Crystal	System	Method	Remark	E_ads,nl (nonlocal dispersion part of the adsorption energy) [eV]
hexafluorobutadiene adsorbed on fluorinated bixbyite In2O3(111), with 3.4 bridging F per nm²	coverage 0.56 per nm², intact	r2SCAN+rVV10	electrons probably enter the slab's conduction band, so it's sensitive to the cell and method; a lower structure may have been missed; a bond of the surface opens	-0.54